Simulation summary

1. zirconium boride ZrB2 (space group P6/mmm, No. 191), Ir diffusion via vacancies, substitutional on the Zr site, paired with V_Zr: r2SCAN (remark: not checked against measurements; may not be converged with the cell's size) solute–vacancy binding energy (positive = attractive) 0.56 eV
2. intermetallic RuTi (space group Pm-3m, No. 221), Mn diffusion via vacancies, substitutional on the Ti site, paired with V_Ti: PBEsol on r2SCAN geometries (remark: not checked against measurements; may not be converged with the cell's size) solute–vacancy binding energy (positive = attractive) -0.20 eV
3. intermetallic RhAl (space group Pm-3m, No. 221), La diffusion via vacancies, substitutional on the Rh site, paired with V_Rh: optB86b-vdW on r2SCAN geometries (remark: not checked against measurements; may not be converged with the cell's size; the host rearranges differently round the pair and the lone vacancy) solute–vacancy binding energy (positive = attractive) 0.60 eV
4. niobium nitride NbN (space group P-6m2, No. 187), Mn diffusion via vacancies, substitutional on the N site, paired with V_N: optB86b-vdW on r2SCAN geometries (remark: not checked against measurements) solute–vacancy binding energy (positive = attractive) 0.64 eV
5. tantalum nitride Ta2N (space group P-31m, No. 162), La diffusion via vacancies, substitutional on the Ta site, paired with V_Ta: RPBE on r2SCAN geometries (remark: not checked against measurements) solute–vacancy binding energy (positive = attractive) 0.79 eV
6. hafnium nitride HfN (space group Fm-3m, No. 225), Fe diffusion via vacancies, substitutional on the N site, paired with V_N: r2SCAN (remark: not checked against measurements) solute–vacancy binding energy (positive = attractive) 0.03 eV
7. hafnium carbide HfC (space group Fm-3m, No. 225), Ga diffusion via vacancies, substitutional on the Hf site, paired with V_Hf: optB86b-vdW on r2SCAN geometries (remark: not checked against measurements; a lower resting form isn't counted) solute–vacancy binding energy (positive = attractive) 1.63 eV
8. intermetallic ScAl (space group Pm-3m, No. 221), Cr diffusion via vacancies, substitutional on the Sc site, paired with V_Sc: RPBE on r2SCAN geometries (remark: not checked against measurements) solute–vacancy binding energy (positive = attractive) 0.09 eV
9. molybdenum silicide MoSi2 (space group I4/mmm, No. 139), Sc diffusion via vacancies, substitutional on the Mo site, paired with V_Mo: PBEsol on r2SCAN geometries (remark: not checked against measurements; may not be converged with the cell's size) solute–vacancy binding energy (positive = attractive) 0.16 eV
10. NiAl (space group Pm-3m), Nb migration by the vacancy mechanism, on Ni's site, paired with a vacancy of Ni: PBEsol on r2SCAN geometries (remark: not checked against measurements) solute–vacancy binding energy (positive = attractive) 0.16 eV
11. intermetallic IrAl (space group Pm-3m, No. 221), Y diffusion via vacancies, substitutional on the Ir site, paired with V_Ir: RPBE on r2SCAN geometries (remark: not checked against measurements; may not be converged with the cell's size) solute–vacancy binding energy (positive = attractive) 0.38 eV
12. rhodium silicide RhSi (space group Pnma, No. 62), Sc diffusion via vacancies, replacing rhodium, paired with a rhodium vacancy, b the shortest and c the longest axis: RPBE on r2SCAN geometries (remark: not checked against measurements) solute–vacancy binding energy (positive = attractive) 0.43 eV
13. tantalum nitride TaN (space group P-6m2, No. 187), Sc diffusion via vacancies, substitutional on the Ta site, paired with V_Ta: RPBE on r2SCAN geometries (remark: not checked against measurements) solute–vacancy binding energy (positive = attractive) 0.54 eV
14. tantalum carbide Ta2C (space group P-3m1, No. 164), Pt diffusion via vacancies, substitutional on the Ta site, paired with V_Ta: r2SCAN (remark: not checked against measurements; the host rearranges differently round the pair and the lone vacancy) solute–vacancy binding energy (positive = attractive) 1.00 eV
15. Ru2Al3 (space group I4/mmm), Sc migration by the vacancy mechanism, on Ru's site, paired with a vacancy of Ru: PBEsol on r2SCAN geometries (remark: not checked against measurements; a structure wasn't relaxed in its final electronic state) solute–vacancy binding energy (positive = attractive) 0.35 eV
16. PtAl2 (space group Fm-3m), W migration by the vacancy mechanism, on Al's site, paired with a vacancy of Al: optB86b-vdW on r2SCAN geometries (remark: not checked against measurements) solute–vacancy binding energy (positive = attractive) 0.01 eV
17. TiSi2 (space group Cmcm), Ge migration by the vacancy mechanism, on Si's site, paired with a vacancy of Si, axes a < c < b: PBEsol on r2SCAN geometries (remark: not checked against measurements) solute–vacancy binding energy (positive = attractive) 0.24 eV
18. OsAl (space group Pm-3m), Mo migration by the vacancy mechanism, on Al's site, paired with a vacancy of Al: optB86b-vdW on r2SCAN geometries (remark: not checked against measurements; in the lowest pair an atom of Os has filled the Al vacancy and left its own site empty) solute–vacancy binding energy (positive = attractive) 0.12 eV
19. ruthenium silicide RuSi (space group Pm-3m, No. 221), Ga diffusion via vacancies, substitutional on the Ru site, paired with V_Ru: PBEsol on r2SCAN geometries (remark: not checked against measurements; may not be converged with the cell's size) solute–vacancy binding energy (positive = attractive) 0.25 eV
20. tantalum aluminum carbide Ta2AlC (space group P6_3/mmc, No. 194), Zr diffusion via vacancies, from substitutional Zr on the Al sublattice plus an Al vacancy, the most stable pair having Zr on an Ta site: r2SCAN (remark: not checked against measurements; the host rearranges differently round the pair and the lone vacancy) solute–vacancy binding energy (positive = attractive) 0.22 eV
21. nickel silicide Ni3Si (space group Pm-3m, No. 221), Sc diffusion via vacancies, from substitutional Sc on the Ni sublattice plus an Ni vacancy, the most stable pair having Sc on an Si site: RPBE on r2SCAN geometries (remark: not checked against measurements; the host rearranges differently round the pair and the lone vacancy) solute–vacancy binding energy (positive = attractive) 0.49 eV
22. Ti2N (space group P42/mnm), Zr migration by the vacancy mechanism, on Ti's site, paired with a vacancy of Ti: optB86b-vdW on r2SCAN geometries (remark: not checked against measurements) solute–vacancy binding energy (positive = attractive) 0.18 eV
23. tungsten carbide WC (space group P-6m2, No. 187), Ta diffusion via vacancies, substitutional on the W site, paired with V_W: optB86b-vdW on r2SCAN geometries (remark: not checked against measurements) solute–vacancy binding energy (positive = attractive) 0.25 eV
24. nickel silicide Ni2Si (space group Pnma, No. 62), Ta diffusion via vacancies, replacing nickel, paired with a nickel vacancy, b the shortest and c the longest axis: optB86b-vdW on r2SCAN geometries (remark: not checked against measurements) solute–vacancy binding energy (positive = attractive) 0.25 eV